Simulation summary

Task: estimate the r2SCAN+rVV10 result for octafluorocyclobutane adsorbed on amorphous SiO2 with 4.1 Si-CH3 per nm² (undissociated, 0.69 molecules/nm²) (remark: not checked against measurements; one small patch, and a learned potential made the glass).
Answer: adsorption energy (negative if bound) -0.40 eV

Q: What does ωB97M-V//r2SCAN+rVV10 give for EtNH2 adsorbed on bare Si(100), with buckled dimers (p(2×2)) (undissociated, 0.85 molecules/nm²) (remark: the same calculation in r2SCAN+rVV10 missed its lab check)?
A: The adsorption energy (negative if bound) is -2.13 eV.